Within rMS-RPBEl, a hexagonal CsBr(11$\bar{2}$0) slab [P6$_{3}$/mmc, #194] (film 12.4 angstroms in thickness) is found to have an ionization potential of 5.01 eV. Experimentally, CsBr (Pm-3m) has an ionisation energy of 7.29 eV (photoelectric threshold).

Within DFT (LDA), the (001) surface of FeSeS [P213] (8.3 Å film) is found to have an ionization potential of 5.06 eV.

Within HSE03, an orthorhombic MgCd$_{2}$SSe$_{2}$(100) slab [Cmc2$_{1}$, #36] (film 12.6 angstroms in thickness) is found to have an ionization potential of 6.68 eV.

Within hybrid DFT (HSE06), the (100) surface of CaPdBN [P4/nmm] (13.1 Å film) is found to have an ionization potential of 3.28 eV.

Within DFT (PBEsol), the (100) surface of ZnTe [P42/mnm] (7.4 Å film) is found to have an ionization potential of 5.06 eV. As measured, ZnTe (cubic) has an ionisation energy of 5.76 eV (298 K, photoelectric threshold).

a tetragonal Ba$_{2}$HfS$_{2}$Se$_{2}$(100) slab [I4/mmm, #139] (film 12.3 angstroms in thickness) was studied in DFT (r2SCAN), where its ionization potential equals 4.53 eV.

Within rVV10, the (110) surface of NaSrAs [F-43m] (12.6 Å film) is found to have an ionization potential of 3.79 eV.

Within DFT (r2SCAN), an α-GaBr$_{2}$(001) slab (film 5.0 angstroms in thickness) is found to have an ionization potential of 6.89 eV.

Within DFT (r2SCAN), a monoclinic AgCd$_{2}$GaSe$_{4}$(010) slab [Cm, #8] (film 10.4 angstroms in thickness) is found to have an ionization potential of 5.63 eV.

Within DFT (r2SCAN), a monoclinic BaAgBiTe$_{3}$(010) slab [P2$_{1}$/m, #11] (film 9.0 angstroms in thickness) is found to have an ionization potential of 4.85 eV.

Within DFT (PBEsol), the (10-10) surface of GaAl2P3 [P31m] (17.3 Å film) is found to have an ionization potential of 5.55 eV.

Within r2SCAN+D3(BJ), a trigonal GaAl$_{2}$N$_{2}$P(11$\bar{2}$0) slab [P3m1, #156] (film 8.3 angstroms in thickness) is found to have an ionization potential of 4.85 eV.

an orthorhombic VOF(001) slab [Pnma, #62] (film 10.3 angstroms in thickness) was studied in DFT (r2SCAN), where its ionization potential equals 5.43 eV.

Within HLE17, the (001) surface of LaSe2 [P21/c] (16.8 Å film) is found to have an ionization potential of 5.92 eV.

a rhombohedral TeO$_{3}$(10$\bar{1}$0) slab [R$\bar{3}$c, #167] (film 7.2 angstroms in thickness) was studied in HISS, where its ionization potential equals 10.21 eV.

a monoclinic Mg$_{2}$C$_{3}$(010) slab [C2/m, #12] (film 7.0 angstroms in thickness) was studied in DFT (LDA), where its ionization potential equals 4.36 eV.